Within DFT (r2SCAN), an O atom (bonded to 1 In and 3 Zn; 3.28 Å from the defect) at an O vacancy holding two H (charge +2; as one H on metal and a hydroxyl; the missing O was bonded to 2 In and 1 Ga; nearest metals Ga at 1.8 Å, In at 2.4 Å, Zn at 2.9 Å, In at 3.0 Å and In at 3.7 Å) in amorphous phase of InGaZnO4 (270 K/ps quench) (remark: not checked against measurements; a learned potential made the glass; without the cell's charged background, about 0.2 eV higher per unit of positive charge; with the core hole its sign may differ) is found to have an initial-state O 1s binding-energy shift (relative to its element's mean in the defect-free film) of 0.33 eV and an initial-state O 1s binding-energy shift (relative to the same atom without the defect) of -0.07 eV.